Relaxed structures from a DFT study of Mg on Ga's site in GaAl7N8 (Cm)

They can include metastable forms and reference structures, such as a clean host or a free molecule. Learned potentials proposed many of the starting structures, and made any amorphous part.

A periodic cell (Al28Ga3MgN32, charge -1), relaxed in r2SCAN:
64
Lattice="-5.0094 -6.2314 -5.3961 5.0094 -6.2314 5.3961 -5.0098 -6.2314 5.3975" pbc="T T T"
Al -4.992 -7.803 -2.696
N -4.375 -9.359 -1.818
Al -2.479 -9.35 -1.792
N -4.412 -6.231 -1.793
Al -2.509 -6.231 -1.799
Al -2.479 -3.111 -1.792
Mg -10 -12.463 0.004
N -6.91 -12.462 0.011
Al -4.99 -12.462 0.009
N -2.024 -12.462 0.004
Ga -5.011 -9.352 0.006
N -6.959 -9.343 0.002
N -1.895 -9.345 0.011
Al -4.994 -6.231 0.007
N -1.956 -6.231 0.007
Ga -0.002 -6.231 0.001
N -1.895 -3.117 0.011
Al -7.525 -10.901 0.918
N -4.4 -10.93 0.937
Al -2.495 -10.916 0.904
N -4.392 -7.766 0.914
Al -2.499 -7.797 0.911
N 0.619 -7.805 0.923
Al -2.499 -4.665 0.911
N 0.619 -4.657 0.923
N 0.641 -10.807 0.969
N 0.641 -1.656 0.969
N -6.897 -14.016 2.717
Al -5.001 -14.021 2.711
N -1.892 -14.026 2.711
N -6.896 -10.909 2.717
Al -5 -10.904 2.711
N -1.892 -10.899 2.711
Al 0.017 -10.89 2.7
Al -4.992 -7.773 2.704
N -1.885 -7.799 2.702
Al 0.012 -7.791 2.705
N -1.885 -4.663 2.702
Al 0.012 -4.671 2.705
N -4.352 -6.231 3.483
N -4.412 -15.578 3.602
Al -2.508 -15.579 3.597
N -4.374 -12.463 3.564
Al -2.475 -12.463 3.599
N -4.412 -9.347 3.602
Al -2.508 -9.346 3.597
N 0.635 -9.335 3.578
Al -2.495 -6.231 3.593
N 0.588 -6.231 3.593
Al 2.504 -6.231 3.613
Al -4.989 -15.585 5.419
N -1.894 -12.462 5.406
N -1.95 -9.35 5.398
Al -4.989 -9.34 5.419
Ga -0.002 -9.342 5.402
Al -2.498 -14.018 6.308
Al -2.498 -10.907 6.308
N 0.618 -10.928 6.31
Al -2.515 -7.793 6.314
N 0.609 -7.764 6.333
Al 2.514 -7.778 6.3
N -1.893 -14.017 8.099
N -1.893 -10.908 8.099
Al 0.017 -10.92 8.1

A periodic cell (Al28Ga3MgN32, charge +1), relaxed in r2SCAN with forces of up to 0.11 eV/Å left:
64
Lattice="-5.0094 -6.2314 -5.3961 5.0094 -6.2314 5.3961 -5.0098 -6.2314 5.3975" pbc="T T T"
Al -4.992 -7.8 -2.687
N -4.382 -9.359 -1.817
Al -7.511 -9.35 -1.797
Al -2.475 -9.349 -1.792
N -4.415 -6.231 -1.796
Al -2.505 -6.231 -1.797
Al -2.475 -3.113 -1.793
N -6.915 -12.462 0.009
Al -4.992 -12.463 0.004
N -2.049 -12.462 0.013
N -6.969 -9.349 0.01
Ga -5.005 -9.35 0.004
N -1.896 -9.341 0.009
Al -4.991 -6.231 0.004
N -1.959 -6.231 0.006
Ga 0.001 -6.231 0.001
N -1.896 -3.12 0.009
Al -7.512 -10.91 0.917
N -4.403 -10.934 0.931
Al -2.484 -10.889 0.917
N -4.395 -7.769 0.91
Al -2.493 -7.793 0.909
N 0.619 -7.804 0.922
Al -2.493 -4.668 0.909
N 0.619 -4.658 0.922
N 0.631 -10.804 0.969
N 0.631 -1.658 0.969
N -6.905 -14.016 2.714
Al -4.996 -14.02 2.712
N -1.899 -14.026 2.716
N -6.905 -10.909 2.714
Al -4.996 -10.905 2.712
N -1.9 -10.899 2.716
Al 0.017 -10.894 2.71
Al -4.987 -7.78 2.698
N -1.893 -7.795 2.705
Al 0.016 -7.791 2.701
N -1.893 -4.667 2.705
Al 0.016 -4.671 2.702
N -4.363 -6.231 3.485
N -4.415 -15.577 3.602
N -4.383 -12.462 3.565
Al -2.474 -12.463 3.607
N -4.415 -9.348 3.602
Al -2.502 -9.344 3.599
N 0.627 -9.335 3.579
Al -2.495 -6.231 3.593
N 0.592 -6.231 3.597
Al 2.514 -6.231 3.59
Al -4.989 -15.574 5.41
N -1.892 -12.462 5.408
Al -4.989 -9.352 5.41
N -1.96 -9.344 5.406
Ga 0.005 -9.344 5.401
Mg -4.973 -6.231 5.395
Al -2.489 -14.012 6.308
Al -2.489 -10.913 6.308
N 0.615 -10.925 6.306
Al -2.503 -7.783 6.313
N 0.607 -7.76 6.328
Al 2.525 -7.804 6.313
N -1.895 -14.019 8.101
N -1.895 -10.905 8.101
Al 0.023 -10.913 8.094

A periodic cell (Al56Ga7MgN64, charge -1), relaxed in r2SCAN:
128
Lattice="-10.0192 -6.2314 0.0014 10.0192 -6.2314 -0.0014 -0.0004 -6.2314 10.7936" pbc="T T T"
Al 0.012 -9.354 0.018
N -1.905 -9.342 0.004
Ga 5.005 -9.349 0
N -6.924 -6.232 0.005
Al -5.021 -6.231 0.004
Ga -0.002 -6.231 0
N 3.118 -6.232 0.002
Al 5.039 -6.231 0.003
N -1.905 -3.122 0.004
Al 0.012 -3.109 0.017
Ga 5.005 -3.114 0
Al -2.499 -10.915 0.9
Al 2.483 -10.901 0.912
Al -7.537 -7.794 0.914
N -4.396 -7.753 0.926
Al -2.502 -7.794 0.905
N 0.616 -7.806 0.923
Al 2.51 -7.787 0.904
N 5.615 -7.769 0.931
Al 7.521 -7.779 0.899
N -4.396 -4.709 0.925
Al -2.502 -4.669 0.905
N 0.616 -4.656 0.923
Al 2.51 -4.677 0.904
N 5.615 -4.694 0.931
N 0.633 -10.807 0.965
N 0.633 -1.656 0.965
Al -5.01 -10.904 2.703
N -1.902 -10.901 2.707
Al 0.008 -10.895 2.692
N 3.121 -10.91 2.708
N -6.899 -7.785 2.709
Al -5.006 -7.786 2.704
N -1.897 -7.794 2.701
Al 0.007 -7.793 2.701
N 3.107 -7.787 2.705
Al 5.009 -7.79 2.701
N 8.118 -7.795 2.706
Al -5.006 -4.676 2.704
N -1.897 -4.669 2.701
Al 0.007 -4.67 2.701
N 3.107 -4.676 2.705
Al 0.008 -1.568 2.692
Al -2.485 -12.463 3.595
N 0.592 -12.463 3.602
Al 2.494 -12.463 3.591
Al -2.511 -9.351 3.593
Al 2.517 -9.352 3.599
Al -7.503 -9.343 3.6
N -4.416 -9.347 3.601
N 0.623 -9.341 3.576
N 5.603 -9.348 3.599
Al 7.508 -9.344 3.592
N -4.376 -6.231 3.563
Al -2.48 -6.231 3.598
N 0.592 -6.232 3.599
Al 2.494 -6.232 3.595
N 5.632 -6.231 3.561
N 0.623 -3.122 3.577
N -1.902 -12.463 5.402
Al 0.006 -12.463 5.396
N 3.054 -12.463 5.396
N -6.909 -9.346 5.402
Al -5.004 -9.346 5.4
N -1.96 -9.349 5.397
Ga -0.005 -9.347 5.398
N 3.11 -9.349 5.401
Al 5.015 -9.347 5.398
N 8.059 -9.345 5.396
Ga 10.014 -9.347 5.397
Ga -5.011 -6.231 5.396
N -1.902 -6.231 5.401
Al 0.008 -6.231 5.403
N 3.051 -6.232 5.398
Ga 5.005 -6.231 5.397
Al -2.5 -14.017 6.305
N 0.613 -13.987 6.322
Al 2.506 -14.024 6.304
Al -7.515 -10.9 6.309
N -4.394 -10.873 6.322
Al -2.501 -10.909 6.305
N 0.613 -10.938 6.322
Al 2.506 -10.902 6.304
N 5.624 -10.872 6.319
Al 7.52 -10.908 6.307
N -4.396 -7.821 6.32
Al -2.5 -7.786 6.308
N 0.613 -7.766 6.31
Al 2.504 -7.795 6.308
N 5.626 -7.82 6.32
N 0.613 -4.696 6.309
Al -5.006 -14.024 8.102
N -1.896 -14.014 8.099
Al 0.006 -14.021 8.102
N 3.111 -14.028 8.096
N -6.899 -10.897 8.097
Al -5.007 -10.901 8.102
N -1.896 -10.912 8.099
Al 0.006 -10.905 8.102
N 3.111 -10.899 8.097
Al 5.012 -10.903 8.099
N 8.118 -10.906 8.094
Al -5.008 -7.791 8.1
N -1.901 -7.789 8.095
Al 0.009 -7.772 8.098
N 3.121 -7.799 8.096
Al 0.009 -4.691 8.098
N 0.648 -6.232 8.88
Al -2.48 -15.582 8.997
N 0.59 -15.577 8.994
Al 2.492 -15.583 8.992
Al -7.521 -12.463 8.987
N -4.418 -12.463 8.997
Al -2.515 -12.463 8.993
N 0.629 -12.463 8.958
Al 2.529 -12.463 8.995
N 5.592 -12.463 8.982
Al 7.509 -12.463 9.005
N -4.379 -9.347 8.958
Al -2.48 -9.345 8.997
N 0.59 -9.35 8.994
Al 2.493 -9.344 8.992
N 5.64 -9.348 8.957
N 3.058 -15.577 10.788
Mg -10.007 -12.463 10.794
N -1.958 -12.463 10.791
N 7.987 -12.463 10.791
N 3.058 -9.35 10.788

A periodic cell (Al28Ga3MgN32, charge -1), relaxed in HSE06:
64
Lattice="-5.0094 -6.2314 -5.3961 5.0094 -6.2314 5.3961 -5.0098 -6.2314 5.3975" pbc="T T T"
Al -4.992 -7.802 -2.699
N -4.378 -9.359 -1.818
Al -2.479 -9.349 -1.792
N -4.414 -6.231 -1.792
Al -2.511 -6.231 -1.799
Al -2.48 -3.113 -1.792
Mg -9.997 -12.462 0.006
N -6.909 -12.462 0.008
Al -4.989 -12.463 0.011
N -2.025 -12.462 0.003
Ga -5.011 -9.354 0.007
Al 0.016 -9.354 0.022
N -6.957 -9.343 0.002
N -1.899 -9.346 0.009
Al -4.997 -6.231 0.007
N -1.957 -6.231 0.006
Ga -0.003 -6.231 0.003
N -1.899 -3.116 0.009
Al 0.017 -3.109 0.022
Al -7.519 -10.903 0.918
N -4.398 -10.929 0.939
Al -2.492 -10.915 0.905
N -4.39 -7.768 0.911
Al -2.496 -7.797 0.912
N 0.621 -7.805 0.919
Al -2.496 -4.665 0.912
N 0.621 -4.657 0.919
N 0.647 -10.803 0.968
N 0.647 -1.659 0.968
N -6.898 -14.015 2.719
Al -5.002 -14.025 2.713
N -1.894 -14.025 2.713
N -6.898 -10.91 2.719
Al -5.002 -10.9 2.713
N -1.894 -10.899 2.713
Al 0.017 -10.892 2.697
Al -4.994 -7.774 2.701
N -1.886 -7.799 2.704
Al 0.011 -7.789 2.701
N -1.887 -4.663 2.704
Al 0.011 -4.673 2.701
N -4.354 -6.231 3.48
N -4.411 -15.581 3.605
Al -2.507 -15.578 3.598
N -4.378 -12.462 3.565
Al -2.475 -12.462 3.6
N -4.411 -9.344 3.605
Al -2.507 -9.346 3.598
N 0.631 -9.334 3.578
Al -2.496 -6.231 3.592
N 0.586 -6.231 3.594
Al 2.502 -6.231 3.612
N -1.896 -12.462 5.404
N -1.948 -9.35 5.399
Ga -0.002 -9.339 5.403
Al -2.495 -14.016 6.308
Al -2.495 -10.909 6.308
N 0.62 -10.926 6.307
Al -2.509 -7.79 6.314
N 0.611 -7.764 6.335
Al 2.518 -7.778 6.301
N -1.896 -14.018 8.101
N -1.896 -10.906 8.101
Al 0.016 -10.919 8.097

A periodic cell (Al28Ga3MgN32, net moment 1 μB), relaxed in HSE06:
64
Lattice="-5.0094 -6.2314 -5.3961 5.0094 -6.2314 5.3961 -5.0098 -6.2314 5.3975" pbc="T T T"
Al -4.988 -7.804 -2.685
Al -7.514 -9.356 -1.79
N -4.373 -9.36 -1.817
Al -2.477 -9.346 -1.796
N -4.41 -6.231 -1.795
Al -2.506 -6.231 -1.801
Al -2.477 -3.117 -1.796
N -6.927 -12.463 0.008
Al -5.012 -12.463 0.009
N -2.103 -12.463 0.008
N -6.953 -9.352 0.007
Ga -5.006 -9.351 0
N -1.891 -9.337 0.007
Al -4.989 -6.231 0.007
N -1.947 -6.231 -0.001
N -1.891 -3.126 0.007
Al -7.522 -10.899 0.922
N -4.386 -10.94 0.928
Al -2.491 -10.845 0.946
N -4.387 -7.772 0.909
Al -2.494 -7.784 0.908
N 0.625 -7.802 0.922
Al -2.494 -4.679 0.908
N 0.625 -4.661 0.922
N 0.623 -10.804 0.968
N 0.623 -1.659 0.968
N -6.894 -14.016 2.711
Al -4.995 -14.017 2.716
N -1.888 -14.03 2.722
N -6.894 -10.909 2.71
Al -4.995 -10.909 2.716
N -1.888 -10.895 2.722
Al 0.021 -10.89 2.712
Al -4.989 -7.784 2.692
N -1.885 -7.795 2.703
Al 0.015 -7.796 2.7
N -1.884 -4.668 2.703
Al 0.015 -4.666 2.7
N -4.371 -6.231 3.479
Al 2.503 -6.231 3.533
N -4.409 -15.578 3.601
N -4.372 -12.463 3.567
Al -2.475 -12.463 3.607
N -4.408 -9.348 3.6
Al -2.504 -9.338 3.606
N 0.637 -9.334 3.579
Al -2.496 -6.231 3.584
N 0.601 -6.231 3.605
Al -4.987 -15.571 5.414
Ga -5.006 -12.463 5.399
N -1.888 -12.463 5.406
Al -4.987 -9.355 5.413
N -1.944 -9.342 5.404
Ga 0.004 -9.344 5.396
Mg -4.897 -6.231 5.398
Al -2.493 -14.019 6.299
Al -2.492 -10.906 6.299
N 0.623 -10.922 6.305
Al -2.513 -7.795 6.318
N 0.623 -7.754 6.324
Al 2.518 -7.849 6.342
N -1.889 -14.023 8.095
N -1.889 -10.902 8.095
Al 0.021 -10.91 8.088

A periodic cell (Al28Ga3MgN32, charge -1), relaxed in DD-RSH-CAM with forces of up to 0.11 eV/Å left:
64
Lattice="-5.0094 -6.2314 -5.3961 5.0094 -6.2314 5.3961 -5.0098 -6.2314 5.3975" pbc="T T T"
Al -4.991 -7.802 -2.701
N -4.377 -9.359 -1.821
Al -2.479 -9.349 -1.792
N -4.413 -6.231 -1.793
Al -2.511 -6.231 -1.799
Al -2.479 -3.113 -1.793
Mg -9.998 -12.463 0.006
N -6.911 -12.462 0.008
Al -4.99 -12.463 0.013
N -2.028 -12.462 0.003
Ga -5.009 -9.354 0.007
Al 0.016 -9.354 0.024
N -6.959 -9.343 0.002
N -1.901 -9.346 0.009
Al -4.997 -6.231 0.007
N -1.957 -6.231 0.006
Ga 0 -6.231 0.003
N -1.901 -3.116 0.009
Al 0.016 -3.108 0.024
Al -7.52 -10.902 0.918
N -4.398 -10.931 0.94
Al -2.493 -10.916 0.905
N -4.389 -7.765 0.912
Al -2.496 -7.797 0.912
N 0.622 -7.808 0.921
Al -2.496 -4.665 0.912
N 0.622 -4.655 0.921
N 0.647 -10.803 0.968
N 0.647 -1.659 0.968
N -6.898 -14.016 2.719
Al -5.001 -14.024 2.713
N -1.894 -14.025 2.712
N -6.898 -10.909 2.719
Al -5.002 -10.901 2.713
N -1.894 -10.899 2.712
Al 0.018 -10.891 2.695
Al -4.993 -7.773 2.701
N -1.886 -7.799 2.704
Al 0.011 -7.789 2.701
N -1.887 -4.663 2.704
Al 0.011 -4.673 2.701
N -4.353 -6.231 3.48
N -4.41 -15.581 3.605
Al -2.507 -15.578 3.598
N -4.377 -12.462 3.563
Al -2.475 -12.462 3.599
N -4.41 -9.344 3.606
Al -2.507 -9.346 3.598
N 0.632 -9.335 3.576
Al -2.496 -6.231 3.591
N 0.586 -6.231 3.594
Al 2.501 -6.231 3.613
N -1.897 -12.462 5.404
N -1.95 -9.351 5.399
Ga 0 -9.34 5.403
Al -2.495 -14.017 6.308
Al -2.495 -10.908 6.308
N 0.621 -10.928 6.308
Al -2.51 -7.791 6.314
N 0.611 -7.762 6.336
Al 2.516 -7.777 6.301
N -1.896 -14.018 8.101
N -1.895 -10.907 8.101
Al 0.017 -10.921 8.097

A periodic cell (Al28Ga3MgN32, net moment 1 μB), relaxed in DD-RSH-CAM with forces of up to 0.11 eV/Å left:
64
Lattice="-5.0094 -6.2314 -5.3961 5.0094 -6.2314 5.3961 -5.0098 -6.2314 5.3975" pbc="T T T"
Al -4.986 -7.804 -2.687
Al -7.515 -9.356 -1.788
N -4.372 -9.36 -1.82
Al -2.478 -9.347 -1.796
N -4.41 -6.231 -1.795
Al -2.507 -6.231 -1.801
Al -2.478 -3.116 -1.796
Mg -9.877 -12.463 0.003
N -6.928 -12.463 0.008
Al -5.013 -12.463 0.011
N -2.115 -12.463 0.006
N -6.954 -9.351 0.007
Ga -5.005 -9.35 -0.001
N -1.893 -9.336 0.009
Al -4.988 -6.231 0.007
N -1.947 -6.231 -0.001
N -1.893 -3.126 0.009
Al -7.522 -10.897 0.924
N -4.384 -10.942 0.93
N -4.386 -7.77 0.91
Al -2.495 -7.781 0.908
N 0.625 -7.805 0.924
Al -2.495 -4.682 0.908
N 0.625 -4.658 0.924
Al -2.498 -10.835 0.953
N 0.625 -10.804 0.968
N 0.625 -1.659 0.967
N -6.894 -14.017 2.713
Al -4.996 -14.016 2.716
N -1.887 -14.031 2.722
N -6.894 -10.908 2.713
Al -4.996 -10.909 2.716
N -1.887 -10.894 2.721
Al 0.023 -10.89 2.709
Al -4.988 -7.782 2.693
N -1.885 -7.797 2.703
Al 0.014 -7.797 2.7
N -1.885 -4.666 2.703
Al 0.014 -4.666 2.7
N -4.369 -6.231 3.479
Al 2.495 -6.231 3.518
N -4.409 -15.578 3.6
N -4.372 -12.463 3.565
Al -2.476 -12.463 3.605
N -4.409 -9.348 3.6
Al -2.505 -9.338 3.608
N 0.637 -9.334 3.576
Al -2.495 -6.231 3.581
N 0.6 -6.232 3.605
Al -4.986 -15.573 5.415
Ga -5.003 -12.463 5.4
N -1.889 -12.463 5.404
Al -4.986 -9.353 5.415
N -1.945 -9.342 5.403
Ga 0.004 -9.344 5.395
Al -2.493 -14.021 6.297
Al -2.493 -10.905 6.297
N 0.623 -10.924 6.307
Al 2.511 -7.859 6.349
Al -2.512 -7.797 6.321
N 0.625 -7.753 6.325
N -1.889 -14.022 8.093
N -1.889 -10.903 8.093
Al 0.022 -10.912 8.089

A periodic cell (Al28Ga3MgN32, charge +1, net moment 2 μB), relaxed in HSE06 with forces of up to 0.10 eV/Å left:
64
Lattice="-5.0094 -6.2314 -5.3961 5.0094 -6.2314 5.3961 -5.0098 -6.2314 5.3975" pbc="T T T"
Al -4.994 -7.798 -2.682
N -4.374 -9.356 -1.816
Al -7.509 -9.349 -1.786
Al -2.483 -9.336 -1.788
N -4.408 -6.232 -1.796
Al -2.504 -6.231 -1.794
Al -2.482 -3.126 -1.789
Mg -9.948 -12.462 0.045
N -6.93 -12.463 0.015
Al -5.003 -12.463 0.019
N -2.085 -12.463 0.005
Ga -5.005 -9.352 -0.001
N -6.948 -9.346 0.012
N -1.894 -9.337 0.01
Al 0.017 -9.329 0.017
Al -4.994 -6.231 0.003
N -1.943 -6.231 0.008
Ga 0.005 -6.232 0.007
N -1.894 -3.126 0.01
Al 0.017 -3.133 0.018
Al -7.516 -10.893 0.921
N -4.389 -10.936 0.93
Al -2.494 -10.848 0.946
N -4.383 -7.758 0.926
Al -2.487 -7.784 0.91
N 0.624 -7.804 0.927
Al -2.487 -4.678 0.91
N 0.623 -4.659 0.927
N 0.624 -10.804 0.954
N 0.623 -1.657 0.954
N -6.898 -14.014 2.708
Al -4.998 -14.006 2.719
N -1.89 -14.03 2.72
N -6.898 -10.911 2.708
Al -4.998 -10.919 2.719
N -1.89 -10.895 2.721
Al 0.016 -10.896 2.714
Al -5.025 -7.861 2.678
N -1.882 -7.8 2.705
Al 0.019 -7.799 2.7
N -1.882 -4.663 2.704
Al 0.019 -4.663 2.701
N -4.328 -6.231 3.401
Al 2.482 -6.231 3.542
N -4.407 -15.567 3.607
N -4.369 -12.462 3.573
Al -2.471 -12.462 3.609
N -4.407 -9.358 3.608
Al -2.5 -9.345 3.611
N 0.635 -9.338 3.58
Al -2.394 -6.231 3.591
N 0.589 -6.231 3.612
N -1.887 -12.462 5.412
N -1.938 -9.347 5.408
Ga 0.004 -9.342 5.395
Al -2.497 -14.016 6.3
Al -2.498 -10.909 6.301
N 0.626 -10.936 6.323
Al -2.507 -7.8 6.317
N 0.62 -7.759 6.327
Al 2.515 -7.846 6.342
N -1.896 -14.021 8.106
N -1.896 -10.904 8.107
Al -0.017 -10.832 8.074

A periodic cell (Al28Ga3MgN32, charge +1, net moment 2 μB), relaxed in DD-RSH-CAM with forces of up to 0.17 eV/Å left:
64
Lattice="-5.0094 -6.2314 -5.3961 5.0094 -6.2314 5.3961 -5.0098 -6.2314 5.3975" pbc="T T T"
Al -4.993 -7.799 -2.684
Al -7.508 -9.351 -1.783
N -4.373 -9.355 -1.819
Al -2.484 -9.334 -1.789
N -4.407 -6.232 -1.796
Al -2.504 -6.231 -1.793
Al -2.483 -3.128 -1.789
N -6.935 -12.463 0.016
Al -5.007 -12.463 0.022
N -2.101 -12.463 0.005
Ga -5.003 -9.35 -0.002
N -6.947 -9.345 0.012
N -1.895 -9.336 0.011
Al 0.017 -9.331 0.019
Al -4.994 -6.231 0.002
N -1.944 -6.231 0.009
N -1.895 -3.126 0.01
Al 0.017 -3.131 0.02
Mg -9.922 -12.462 0.061
Al -7.518 -10.888 0.924
N -4.387 -10.938 0.931
N -4.384 -7.755 0.929
Al -2.489 -7.783 0.909
N 0.625 -7.807 0.928
Al -2.49 -4.679 0.909
N 0.624 -4.656 0.928
Al -2.5 -10.836 0.955
N 0.623 -10.805 0.953
N 0.623 -1.657 0.953
N -6.897 -14.015 2.71
Al -4.999 -14.003 2.719
N -1.889 -14.031 2.721
N -6.897 -10.911 2.71
Al -4.999 -10.921 2.719
N -1.888 -10.894 2.722
Al 0.017 -10.895 2.712
Al -5.027 -7.872 2.671
N -1.881 -7.8 2.704
Al 0.019 -7.802 2.699
N -1.881 -4.662 2.703
Al 0.019 -4.66 2.7
N -4.321 -6.231 3.39
Al 2.472 -6.231 3.528
N -4.407 -15.567 3.608
N -4.367 -12.462 3.572
Al -2.471 -12.462 3.607
N -4.407 -9.359 3.609
Al -2.5 -9.343 3.613
N 0.637 -9.338 3.576
Al -2.377 -6.231 3.59
N 0.587 -6.231 3.613
Ga -5.002 -12.463 5.404
N -1.888 -12.463 5.411
N -1.938 -9.348 5.408
Ga 0.007 -9.343 5.394
Al -2.498 -14.018 6.297
Al -2.499 -10.908 6.298
N 0.625 -10.939 6.325
Al -2.509 -7.806 6.321
N 0.622 -7.756 6.328
Al 2.509 -7.858 6.35
N -1.895 -14.02 8.107
N -1.895 -10.905 8.107
Al -0.019 -10.822 8.066
